Computed values

When Br incorporated on the Te sublattice (BrTe) in 1T-chromium ditelluride (1 in 18) is calculated with PET-OMat-S (machine-learned potential) (remark: doubtful: it includes the strain energy of another functional's geometry), the energy of substitution is -0.8 eV.

We ran DFT (LDA) on S incorporated on the P sublattice (SP) in CaCuP in P63/mmc, No. 194 (1 in 8) (remark: doubtful: it includes the strain energy of another functional's geometry) and found that its energy of substitution is -0.4 eV.

We ran optB88-vdW on Mg incorporated on the In sublattice (MgIn) in InGaAsSb in R3m, No. 160 (1 in 7) (remark: doubtful: it includes the strain energy of another functional's geometry) and found that its energy of substitution is -0.3 eV.

When Zn substituting for Al (next to 1 As and 3 Sb) in Al3BiAsSb in P3m1 (1 in 12) is calculated with DFT-r2SCAN, the energy of substitution is 0.6 eV.

When Se incorporated on the P sublattice (SeP) in SrCuP in P63/mmc, No. 194 (1 in 8) is calculated with revPBE (remark: doubtful: it includes the strain energy of another functional's geometry), the energy of substitution is -0.1 eV.

When In incorporated on the Ge sublattice (InGe) (site 2 of 3) in Ge3Si3N8 in Cc, No. 9 (1 in 6) is calculated with DFT-PBE, the energy of substitution is 2.9 eV.

We ran r2SCAN+SOC on Te substituting for P in Ga2NP in P3m1 (1 in 9) (remark: doubtful: it includes the strain energy of another functional's geometry) and found that its energy of substitution is 1.8 eV.

We ran DFT-PBE on Hg incorporated on the Ga sublattice (HgGa) in La2GaAlO6 in R-3, No. 148 (1 in 4) and found that its energy of substitution is 6.6 eV.

When Mo substituting for Nb in A15 Nb3Ge in Pm-3n (1 in 24) is calculated with DFT-PBE, the energy of substitution is 0.0 eV.

When vanadium incorporated on the Cr sublattice in Mo3CrN4 in P-3m1, No. 164 (1 in 4) is calculated with DFT-PBE (remark: doubtful), the energy of substitution is -1.3 eV.

When Pd incorporated on the Rh sublattice (PdRh) in C15 CaRh2 (1 in 16) is calculated with r2SCAN+rVV10, the energy of substitution is -0.4 eV.

We ran SevenNet-l3i5 (machine-learned potential) on N incorporated on the O sublattice (NO) in hexagonal dilithium peroxide in P63/mmc, No. 194 (1 in 16) and found that its energy of substitution is 2.4 eV.

When Ga incorporated on the Co sublattice (GaCo) (6-fold site) in cobalt pentlandite (Co9S8) (1 in 18) is calculated with r2SCAN+rVV10 (remark: doubtful: it includes the strain energy of another functional's geometry), the energy of substitution is 1.7 eV.

When W incorporated on the Mo sublattice (WMo) in ZrMoS4 in P-6m2, No. 187 (1 in 4) is calculated with DFT-PBEsol (remark: doubtful: it includes the strain energy of another functional's geometry), the energy of substitution is 0.1 eV.

We ran PET-MAD-S 1.6 (machine-learned potential) on a substitutional Zn atom (ZnTi) in fcc titanium (1 in 27) and found that its energy of substitution is -0.7 eV.

We ran DFT-PBEsol on Sn incorporated on the P sublattice (SnP) (5-fold site) in AgP2 (silver diphosphide) in P21/c, No. 14 (1 in 16) and found that its energy of substitution is 0.7 eV.

We ran DFT-PBEsol on Ga incorporated on the Si sublattice (GaSi) (site 1 of 2) in HfTiSi2C4 in P3m1, No. 156 (1 in 8) and found that its energy of substitution is 2.0 eV.

We ran RPBE on In incorporated on the Si sublattice (InSi) (site 2 of 2) in Ge5Si in R3, No. 146 (1 in 4) (remark: doubtful: it includes the strain energy of another functional's geometry) and found that its energy of substitution is 0.6 eV.

When P incorporated on the Se sublattice (PSe) in BiSb3SeTe5 in R3m, No. 160 (1 in 4) is calculated with PBE+D3(BJ), the energy of substitution is 1.0 eV.

When P substituting for Si in SiC in R3m (under -1% of biaxial strain in the (111) plane, 1 in 16) is calculated with MACE-MPA-0+D3(BJ) (machine-learned potential), the energy of substitution is 1.2 eV.

When As incorporated on the Sn sublattice (AsSn) (site 1 of 3) in Au2CuSn3 in P-3m1, No. 164 (1 in 18) is calculated with DFT-PBE (remark: doubtful: it includes the strain energy of another functional's geometry), the energy of substitution is 0.5 eV.

We ran PET-OMat-S+D3(BJ) (machine-learned potential) on Zn substituting for Ga (site 1 of 6) in Ga6PAs5 in P3m1 (1 in 18) and found that its energy of substitution is 0.4 eV.

We ran DFT (LDA) on Ge incorporated on the P sublattice (GeP) in LiPF6 (lithium hexafluorophosphate) in R-3, No. 148 (under +3% of biaxial strain in the (0001) plane (on the ordered crystal's own axes), 1 in 4) (remark: doubtful: it includes the strain energy of another functional's geometry) and found that its energy of substitution is 4.6 eV.

We ran WC on Ga incorporated on the Mg sublattice (GaMg) (site 1 of 2) in CaMg3H8 in Immm, No. 71 (1 in 6) (remark: doubtful: it includes the strain energy of another functional's geometry) and found that its energy of substitution is 2.1 eV.

When Mg incorporated on the Si sublattice (MgSi) (next to 1 Ge and 3 Si) in Ge2Si3 in Cm, No. 8 (1 in 18) is calculated with DFT-PBE (remark: doubtful: it includes the strain energy of another functional's geometry), the energy of substitution is 1.7 eV.

When P incorporated on the Sn sublattice (PSn) in ZrPdSn in F-43m, No. 216 (1 in 8) is calculated with DFT-r2SCAN, the energy of substitution is 0.6 eV.

We ran DFT (LDA) on Br incorporated on the Se sublattice (BrSe) (site 1 of 2) in Mo2SSe2Te in P3m1, No. 156 (1 in 8) (remark: doubtful: it includes the strain energy of another functional's geometry) and found that its energy of substitution is 0.9 eV.

When N incorporated on the O sublattice (NO) (site 3 of 3) in GeSn3O8 in Immm, No. 71 (1 in 16) is calculated with DFT-r2SCAN, the energy of substitution is 4.4 eV.

We ran DFT-PBEsol on Ge incorporated on the Al sublattice (GeAl) (site 3 of 4) in Ti2WAl9 in P4/mmm, No. 123 (1 in 18) and found that its energy of substitution is 0.4 eV.

When Ge incorporated on the Sb sublattice (GeSb) in AuSb2 (gold diantimonide) in Pa-3, No. 205 (1 in 16) is calculated with SevenNet-l3i5 (machine-learned potential), the energy of substitution is 0.2 eV.

We ran WC on In incorporated on the Sn sublattice (InSn) in SnSi3O8 in Immm, No. 71 (1 in 4) (remark: doubtful: it includes the strain energy of another functional's geometry) and found that its energy of substitution is 1.9 eV.

We ran r2SCAN+rVV10 on Zr incorporated on the Ti sublattice (ZrTi) in TiSiC2 in R3m, No. 160 (under -1% of biaxial strain in the (0001) plane (on the ordered crystal's own axes), 1 in 16) and found that its energy of substitution is 0.7 eV.